First-principles data

In3GaSe3S, sheet / SCAN (remark: doubtful) / conduction band minimum below the vacuum level: 4.4 eV
WMoS2Se2 [Pm], sheet, 2 layers / PBE+D3(BJ) / conduction band minimum below the vacuum level: 4.0 eV
ZnSiN2 [R3m], (11-20) surface, 4.6 Å film / PBE / conduction band minimum below the vacuum level: 4.5 eV
Cu2O [Pn-3m], (111) surface plane, d_slab = 9.8 Å / PBEsol / conduction band minimum below the vacuum level: 4.3 eV [experimental value: Cu2O (cuprite, Pn-3m): electron affinity 3.1 eV (300 K, approximate)]